Calculated properties

formula & system & theory & remark & result \\
\hline
amorphous InGaZnO4 generated with a cooling rate of 270 K/ps & In atom (with a share of the trapped electrons; neighbours O at 2.17, 2.22, 2.28 and 2.42 Å; nearest metal Zn at 2.64 Å; 1.41 Å from the defect) at an O vacancy (charge 0; the missing O was bonded to 2 In and 2 Zn; nearest metals In at 1.4 Å, Zn at 2.0 Å, Zn at 2.0 Å, Zn at 3.3 Å and Ga at 3.3 Å) & HSE06 ΔSCF on r2SCAN geometries & not checked against measurements; a learned potential made the glass; the structure isn't a minimum in HSE06; includes a lasting rearrangement of the glass & core-level In 3d binding-energy shift (relative to its element's mean in the defect-free film) -0.30 eV \\
amorphous oxide with a metal composition of In:Ga:Zn = 2:2:1 & In atom (neighbours O at 2.12, 2.15, 2.19, 2.20, 2.22 and 2.35 Å; nearest metal Zn at 2.92 Å), defect-free, melt-quenched sample 3 & r2SCAN ΔSCF & not checked against measurements; a learned potential made the glass & core-level In 3d binding-energy shift (relative to its element's mean in the defect-free film) -0.26 eV \\
In2O3 with an amorphous structure & In atom (neighbours O at 2.04, 2.06, 2.12, 2.19 and 2.43 Å; nearest metal In at 3.13 Å; 2.64 Å from the defect) at an O vacancy (charge +2; the missing O was bonded to 4 In; nearest metals In at 2.5 Å, In at 2.6 Å, In at 2.6 Å, In at 2.8 Å and In at 3.3 Å) & LAK ΔSCF on r2SCAN geometries & not checked against measurements; a learned potential made the glass; without the cell's charged background, about 0.2 eV higher per unit of positive charge & core-level In 3d binding-energy shift (relative to its element's mean in the defect-free film) 0.47 eV \\
amorphous oxide with a metal composition of In:Ga:Zn = 2:1:2 & In atom (with a share of the trapped electrons; neighbours O at 2.09, 2.16, 2.26 and 2.30 Å; nearest metal Ga at 2.59 Å; 3.62 Å from the defect) at an O vacancy holding one H (charge -1; as H on metal; the missing O was bonded to 2 Ga and 1 Zn; nearest metals Zn at 1.7 Å, Ga at 1.8 Å, Ga at 2.6 Å, Zn at 2.9 Å and In at 3.2 Å) & HSE06 ΔSCF on r2SCAN geometries & not checked against measurements; a learned potential made the glass; it may ionize in a larger cell; metals trap two of the electrons, and in HSE06 such forms are almost never as stable as charge +1; includes a lasting rearrangement of the glass; without the cell's charged background, about 0.2 eV higher per unit of positive charge & core-level In 3d binding-energy shift (relative to its element's mean in the defect-free film) -0.32 eV \\
amorphous oxide with a metal composition of In:Ga:Zn = 3:1:1 & In atom (with a share of the trapped electrons; neighbours O at 2.04, 2.15, 2.19 and 2.53 Å; nearest metal Ga at 2.67 Å; 2.87 Å from the defect) at an O vacancy holding one H (charge -1; as H on metal; the missing O was bonded to 3 In and 1 Ga; nearest metals Ga at 1.7 Å, In at 2.4 Å, In at 2.6 Å, In at 2.9 Å and In at 3.4 Å) & HSE06 ΔSCF on r2SCAN geometries & not checked against measurements; a learned potential made the glass; it may ionize in a larger cell; metals trap two of the electrons, and in HSE06 such forms are almost never as stable as charge +1; includes a lasting rearrangement of the glass; without the cell's charged background, about 0.2 eV higher per unit of positive charge & core-level In 3d binding-energy shift (relative to its element's mean in the defect-free film) -0.61 eV \\
amorphous InGaO_x (In/Ga = 3/1) & In atom (with a share of the trapped electrons; neighbours O at 2.08, 2.10, 2.19, 2.27 and 2.38 Å; nearest metal In at 3.05 Å; 5.49 Å from the defect) at interstitial H (charge -1; as a hydroxyl; nearest metals In at 2.6 Å, Ga at 2.6 Å, In at 2.8 Å, In at 2.8 Å and In at 3.1 Å) & HSE06 ΔSCF on r2SCAN geometries & not checked against measurements; a learned potential made the glass; it may ionize in a larger cell; metals trap two of the electrons, and in HSE06 such forms are almost never as stable as charge +1; includes a lasting rearrangement of the glass; without the cell's charged background, about 0.2 eV higher per unit of positive charge & core-level In 3d binding-energy shift (relative to its element's mean in the defect-free film) -0.91 eV \\
amorphous oxide with a metal composition of In:Ga:Zn = 2:3:1 & In atom (with a share of the trapped electrons; neighbours O at 2.19, 2.21, 2.35 and 2.39 Å; nearest metal Ga at 2.83 Å; 3.14 Å from the defect) at interstitial H (charge -1; as a hydroxyl; nearest metals Ga at 2.5 Å, Ga at 2.6 Å, Ga at 2.6 Å, In at 2.9 Å and In at 2.9 Å) & LAK ΔSCF on r2SCAN geometries & not checked against measurements; a learned potential made the glass; it may ionize in a larger cell; metals trap two of the electrons, and in HSE06 such forms are almost never as stable as charge +1; without the cell's charged background, about 0.2 eV higher per unit of positive charge & core-level In 3d binding-energy shift (relative to its element's mean in the defect-free film) -0.62 eV \\
amorphous oxide with a metal composition of In:Ga:Zn = 1:3:2 & In atom (neighbours O at 2.08, 2.13, 2.13, 2.14 and 2.16 Å; nearest metal Ga at 2.97 Å), defect-free, melt-quenched sample 7 & LAK ΔSCF on r2SCAN geometries & not checked against measurements; a learned potential made the glass & core-level In 3d binding-energy shift (relative to its element's mean in the defect-free film) 0.15 eV \\
amorphous oxide with a metal composition of In:Ga:Zn = 2:1:1 & In atom (with a share of the trapped electrons; neighbours O at 2.13, 2.28, 2.32 and 2.37 Å; nearest metal Ga at 2.81 Å; 1.89 Å from the defect) at an O vacancy (charge 0; the missing O was bonded to 2 In and 1 Ga; nearest metals Ga at 1.6 Å, In at 1.9 Å, In at 2.6 Å, Zn at 2.7 Å and Zn at 2.9 Å) & LAK ΔSCF on r2SCAN geometries & not checked against measurements; a learned potential made the glass & core-level In 3d binding-energy shift (relative to its element's mean in the defect-free film) -0.02 eV \\
amorphous InGaO_x (In/Ga = 1/5) & In atom (neighbours O at 2.00, 2.02, 2.13, 2.22, 2.55 and 2.57 Å; nearest metal Ga at 3.17 Å), defect-free, melt-quenched sample 2 & HSE06 ΔSCF on r2SCAN geometries & not checked against measurements; a learned potential made the glass & core-level In 3d binding-energy shift (relative to its element's mean in the defect-free film) 0.07 eV \\
amorphous In-Ga-Zn oxide (In:Ga:Zn = 3:1:2) & In atom (with a share of the trapped electrons; neighbours O at 2.08, 2.16, 2.17 and 2.57 Å; nearest metal Zn at 3.14 Å; 3.02 Å from the defect) at interstitial H (charge -1; as a hydroxyl; nearest metals Zn at 2.5 Å, Ga at 2.9 Å, In at 2.9 Å, Ga at 2.9 Å and In at 3.0 Å) & LAK ΔSCF on r2SCAN geometries & not checked against measurements; a learned potential made the glass; it may ionize in a larger cell; metals trap two of the electrons, and in HSE06 such forms are almost never as stable as charge +1; without the cell's charged background, about 0.2 eV higher per unit of positive charge & core-level In 3d binding-energy shift (relative to its element's mean in the defect-free film) -0.94 eV \\
amorphous oxide with a metal composition of In:Ga:Zn = 4:1:1 & In atom (neighbours O at 2.12, 2.12, 2.15, 2.30, 2.33 and 2.42 Å; nearest metal In at 3.18 Å; 2.7 Å from the defect) at interstitial H (charge +1; as a hydroxyl; nearest metals In at 2.6 Å, Zn at 2.6 Å, In at 2.7 Å, In at 2.8 Å and Ga at 3.2 Å) & HSE06 ΔSCF on r2SCAN geometries & not checked against measurements; a learned potential made the glass; without the cell's charged background, about 0.2 eV higher per unit of positive charge & core-level In 3d binding-energy shift (relative to its element's mean in the defect-free film) 0.54 eV \\
monoclinic Ga2O3 & In_Ga-V_O associate, charge 0, on the O site with 3 Ga at 1.84 to 1.94 Å and the Ga site with 4 O at 1.84 to 1.87 Å, atom: In with 3 O at 2.06 to 2.12 Å and 1 Ga at 2.56 Å, part of the defect & HSE06 ΔSCF on r2SCAN geometries & such values missed their lab check, which had only other elements & core-level In 3d binding-energy shift (relative to In on Ga's site at charge 0) -0.01 eV \\
amorphous InZnO_x (In/Zn = 1/1) & In atom (with a share of the trapped electrons; neighbours O at 2.11, 2.26 and 2.28 Å; nearest metal In at 3.06 Å; 1.67 Å from the defect) at an O vacancy (charge 0; the missing O was bonded to 4 In; nearest metals In at 1.7 Å, In at 2.2 Å, In at 2.3 Å, In at 2.6 Å and Zn at 3.1 Å) & HSE06 ΔSCF on r2SCAN geometries & not checked against measurements; a learned potential made the glass; includes a lasting rearrangement of the glass & core-level In 3d binding-energy shift (relative to its element's mean in the defect-free film) -0.12 eV \\
amorphous InZnO_x (In/Zn = 1/3) & In atom (neighbours O at 2.12, 2.16, 2.22, 2.23, 2.32 and 2.40 Å; nearest metal Zn at 3.01 Å), defect-free, melt-quenched sample 1 & LAK ΔSCF on r2SCAN geometries & not checked against measurements; a learned potential made the glass & core-level In 3d binding-energy shift (relative to its element's mean in the defect-free film) 0.27 eV \\
amorphous InZnO_x (In/Zn = 5/1) & In atom (neighbours O at 2.10, 2.10, 2.15 and 2.19 Å; H at 1.87 Å; nearest metal Zn at 2.92 Å; 1.87 Å from the defect) at interstitial H (charge -1; as H on metal; nearest metals In at 1.9 Å, In at 2.0 Å, In at 2.2 Å, In at 3.2 Å and Zn at 3.3 Å) & r2SCAN ΔSCF & not checked against measurements; a learned potential made the glass; usually not the lowest form at this charge; without the cell's charged background, about 0.2 eV higher per unit of positive charge & core-level In 3d binding-energy shift (relative to its element's mean in the defect-free film) 0.20 eV \\
amorphous In-Zn oxide (In:Zn = 2:1) & In atom (with a share of the trapped electrons; neighbours O at 2.14, 2.26, 2.27 and 2.40 Å; nearest metal In at 2.94 Å; 3.17 Å from the defect) at interstitial H (charge -1; as a hydroxyl; nearest metals In at 2.6 Å, Zn at 2.7 Å, In at 2.7 Å, In at 2.7 Å and Zn at 2.8 Å) & HSE06 ΔSCF on r2SCAN geometries & not checked against measurements; a learned potential made the glass; it may ionize in a larger cell; metals trap two of the electrons, and in HSE06 such forms are almost never as stable as charge +1; without the cell's charged background, about 0.2 eV higher per unit of positive charge & core-level In 3d binding-energy shift (relative to its element's mean in the defect-free film) -0.54 eV \\
amorphous In-Ga-Zn oxide (In:Ga:Zn = 1:1:4) & In atom (with a share of the trapped electrons; neighbours O at 2.17, 2.17 and 2.43 Å; nearest metal Zn at 2.70 Å; 1.08 Å from the defect) at an O vacancy (charge 0; the missing O was bonded to 1 In, 1 Ga and 1 Zn; nearest metals In at 1.1 Å, Zn at 1.8 Å, Ga at 2.9 Å, Zn at 3.1 Å and Zn at 3.3 Å) & HSE06 ΔSCF on r2SCAN geometries & not checked against measurements; a learned potential made the glass & core-level In 3d binding-energy shift (relative to its element's mean in the defect-free film) 0.21 eV \\
amorphous oxide with a metal composition of In:Ga:Zn = 10:1:1 & In atom (with a share of the trapped electrons; neighbours O at 2.08, 2.11 and 2.17 Å; nearest metal In at 2.69 Å; 2.64 Å from the defect) at an O vacancy holding one H (charge -1; as H on metal; the missing O was bonded to 3 In; nearest metals In at 2.1 Å, In at 2.2 Å, In at 2.3 Å, In at 2.6 Å and In at 3.6 Å) & r2SCAN ΔSCF & not checked against measurements; a learned potential made the glass; it may ionize in a larger cell; metals trap two of the electrons, and in HSE06 such forms are almost never as stable as charge +1; without the cell's charged background, about 0.2 eV higher per unit of positive charge & core-level In 3d binding-energy shift (relative to its element's mean in the defect-free film) -0.12 eV \\
amorphous In-Ga-Zn oxide (In:Ga:Zn = 5:1:6) & In atom (neighbours O at 2.01, 2.04, 2.12 and 2.31 Å; nearest metal Zn at 3.07 Å; 2.22 Å from the defect) at an O vacancy (charge +2; the missing O was bonded to 2 In and 1 Ga; nearest metals In at 2.2 Å, Ga at 2.5 Å, Zn at 3.2 Å, Zn at 3.3 Å and In at 3.3 Å) & HSE06 ΔSCF on r2SCAN geometries & not checked against measurements; a learned potential made the glass; includes a lasting rearrangement of the glass; without the cell's charged background, about 0.2 eV higher per unit of positive charge & core-level In 3d binding-energy shift (relative to its element's mean in the defect-free film) 0.70 eV \\
Al2O3 on the cation-terminated (001) face of In0.5Ga0.5As & In atom (bonded to 4 As at 2.61 to 2.63 Å; 9.3 Å into the In0.5Ga0.5As from the interface) in a stack & HSE06 ΔSCF & atoms' shifts narrowly missed their lab check; one small model of the interface; the alloy is an ordered stand-in & core-level In 3d binding-energy shift (relative to the mean line inside the In0.5Ga0.5As) -0.01 eV \\
amorphous oxide with a metal composition of In:Ga:Zn = 2:1:3 & In atom (with a share of the trapped electrons; neighbours O at 2.07, 2.19, 2.24 and 2.34 Å; nearest metal In at 2.98 Å; 3.42 Å from the defect) at an O vacancy holding one H (charge -1; as H on metal; the missing O was bonded to 2 In and 1 Zn; nearest metals Zn at 1.8 Å, In at 2.1 Å, In at 2.3 Å, In at 3.3 Å and In at 3.4 Å) & r2SCAN ΔSCF & not checked against measurements; a learned potential made the glass; metals trap two of the electrons, and in HSE06 such forms are almost never as stable as charge +1; includes a lasting rearrangement of the glass; without the cell's charged background, about 0.2 eV higher per unit of positive charge & core-level In 3d binding-energy shift (relative to its element's mean in the defect-free film) -0.37 eV \\
amorphous InGaO_x (In/Ga = 1/1) & In atom (with a share of the trapped electrons; neighbours O at 2.10, 2.20, 2.23 and 2.45 Å; nearest metal In at 2.93 Å; 1.74 Å from the defect) at an O vacancy holding one H (charge -1; as H on metal; the missing O was bonded to 3 In; nearest metals In at 1.7 Å, In at 1.9 Å, In at 2.4 Å, Ga at 3.4 Å and In at 3.4 Å) & HSE06 ΔSCF on r2SCAN geometries & not checked against measurements; a learned potential made the glass; metals trap two of the electrons, and in HSE06 such forms are almost never as stable as charge +1; without the cell's charged background, about 0.2 eV higher per unit of positive charge & core-level In 3d binding-energy shift (relative to its element's mean in the defect-free film) -0.24 eV \\
amorphous oxide with a metal composition of In:Ga:Zn = 5:1:3 & In atom (with a share of the trapped electrons; neighbours O at 2.12, 2.27, 2.29, 2.34 and 2.36 Å; nearest metal Zn at 2.84 Å; 2.01 Å from the defect) at an O vacancy (charge 0; the missing O was bonded to 3 In; nearest metals In at 2.0 Å, Zn at 2.2 Å, In at 2.4 Å, In at 2.5 Å and In at 2.9 Å) & LAK ΔSCF on r2SCAN geometries & not checked against measurements; a learned potential made the glass; the structure isn't a minimum in HSE06; it may ionize in a larger cell & core-level In 3d binding-energy shift (relative to its element's mean in the defect-free film) -0.67 eV \\